Calculated properties

Ba2YHfO6 (space group Fm-3m), neutral Ba vacancy, 40-atom cell, from the pure elements; HSE06 (remark: doubtful: it includes the strain energy of another functional's geometry); E_form 10.21 eV
CoRu3Y2Si4 (space group P-4m2), neutral Co antisite on the Ru site (site 3 of 3), 30-atom cell, from the pure elements; r2SCAN+rVV10; E_form 0.33 eV
ordered GaP0.75As0.125Sb0.125 (space group Amm2), neutral missing Ga atom (next to 1 As, 2 P and 1 Sb), 32-atom cell, from the pure elements; r²SCAN; E_form 3.05 eV
Si8C7Ge (space group Amm2), neutral Ge antisite on the Si site (site 1 of 4), 32-atom cell, from the pure elements; HSE06 (remark: doubtful: it includes the strain energy of another functional's geometry); E_form 0.94 eV
Sn3Ge4S3Te4 (space group Cm), neutral S antisite on the Te site (site 3 of 4), 42-atom cell, from the pure elements; PET-OMat-S (machine-learned potential); E_form -0.22 eV
HfRhPdSn (space group F-43m), neutral Sn vacancy, 32-atom cell, from the pure elements; HSE06 (remark: doubtful: it includes the strain energy of another functional's geometry); E_form 2.40 eV
GaNbZr (space group P4/nmm), neutral missing Nb atom, 24-atom cell, from the pure elements; GGA-PBEsol; E_form 2.53 eV
Nb2Ta2SrO6 (space group P4/mmm), neutral missing O atom (4-fold site), 33-atom cell, from the pure elements; r2SCAN+rVV10; E_form 6.70 eV
Pt4TiSe8Te2 (space group P3m1), neutral Cu in an interstitial position, 45-atom cell, from the pure elements; SevenNet-l3i5 (machine-learned potential) (remark: doubtful: it includes the strain energy of another functional's geometry); E_form 0.27 eV
Zr5C2N3 (space group I4/mmm), neutral N vacancy (site 1 of 2), 50-atom cell, from the pure elements; PET-OMat-S (machine-learned potential); E_form 3.46 eV
Nb4TaSi3 (space group C2/c), neutral Nb antisite on the Ta site, 32-atom cell, from the pure elements; SevenNet-l3i5 (machine-learned potential); E_form -0.04 eV
ZrPdTe4 (space group P-3m1), neutral Pd-on-Te antisite (next to 3 Pd), 24-atom cell, from the pure elements; PET-MAD-S 1.6 (machine-learned potential) (remark: doubtful: it includes the strain energy of another functional's geometry); E_form 1.39 eV
Al2CdS3Se (space group P1), neutral S antisite on the Se site, 35-atom cell, from the pure elements; r2SCAN+rVV10; E_form -0.47 eV
Sc8C3Se3O (space group R-3m), neutral N in an interstitial position, 30-atom cell, from the pure elements; r²SCAN; E_form -3.51 eV
InGa2Al2N5 (space group I4mm), neutral Al-on-Ga antisite (6-fold site), 50-atom cell, from the pure elements; r2SCAN+SOC; E_form -2.51 eV
ordered Mg0.5Cd1.5SnO3 (space group Pm), neutral missing Sn atom (site 1 of 2), 24-atom cell, from the pure elements; r2SCAN+D3(BJ); E_form 3.66 eV
Ir4TiLa2Ge3 (space group P-4m2), neutral missing Ir atom (site 2 of 3), 30-atom cell, from the pure elements; HSE06 (remark: doubtful: it includes the strain energy of another functional's geometry); E_form 2.26 eV
Ir2Yb (space group Fd-3m), neutral Ir antisite on the Yb site, 24-atom cell, Ir-rich; HSE06 (remark: doubtful: it includes the strain energy of another functional's geometry); E_form 2.14 eV
In6GaAs7 (space group I-4m2), neutral Li interstitial, 28-atom cell, from the pure elements; HSE06 (remark: doubtful: it includes the strain energy of another functional's geometry); E_form 0.13 eV
BiFeBa2O6 (space group I4/mmm), neutral missing O atom, 30-atom cell, from the pure elements; GGA-PBEsol (remark: not the ground state); E_form 1.65 eV
ordered Cd0.5Hg0.25Zn0.25S (space group P1), neutral missing S atom (next to 1 Cd, 2 Hg and 1 Zn), 32-atom cell, from the pure elements; PBEsol+D3 (remark: doubtful: it includes the strain energy of another functional's geometry); E_form 3.29 eV
Zr5Pb3O (space group P63/mcm), neutral Pb vacancy, 36-atom cell, from the pure elements; LDA (remark: doubtful: it includes the strain energy of another functional's geometry); E_form 3.10 eV
GaIr4La2Si3 (space group P-4m2), neutral missing Si atom (5-fold site), 30-atom cell, from the pure elements; BLYP (remark: doubtful: it includes the strain energy of another functional's geometry); E_form 2.52 eV
Hf2PtSi2 (space group P4/mbm), neutral Pt vacancy, 40-atom cell, from the pure elements; r2SCAN+D3(BJ)-ATM; E_form 3.63 eV
Ti4RuNi3Si4 (space group Pm), neutral Ru-on-Ti antisite (site 1 of 4), 24-atom cell, from the pure elements; WC (remark: doubtful: it includes the strain energy of another functional's geometry); E_form 0.92 eV
Sc5TeSe5 (space group P-1), neutral missing Se atom (site 2 of 3), 33-atom cell, from the pure elements; HSE06 (remark: doubtful: it includes the strain energy of another functional's geometry); E_form 4.13 eV
ordered Mg0.5Cd0.5S (space group Pmc21), neutral Cd interstitial, 32-atom cell, from the pure elements; PET-OMAD-S (machine-learned potential); E_form 2.43 eV
Rh5GaS8 (space group F222), neutral Ga-on-Rh antisite (6-fold site), 28-atom cell, from the pure elements; SCAN+rVV10 (remark: doubtful: it includes the strain energy of another functional's geometry); E_form -0.45 eV
ZnC4H4O4 (space group C2), neutral O vacancy (site 2 of 2), 52-atom cell, from the pure elements; WC (remark: doubtful: it includes the strain energy of another functional's geometry); E_form 4.36 eV
AgYSrSe3 (space group C2/m), neutral missing Se atom (next to 2 Sr and 3 Y), 36-atom cell, from the pure elements; r²SCAN; E_form 3.54 eV
Ta2Si (space group Pnma), neutral missing Ta atom (9-fold site), 24-atom cell, Si-rich; AM05 (remark: doubtful: it includes the strain energy of another functional's geometry); E_form 2.97 eV
ordered Cd0.8Zn0.2Se0.2Te0.8 (space group Cm), neutral missing Te atom (site 2 of 4), 30-atom cell, from the pure elements; r2SCAN+rVV10; E_form 2.76 eV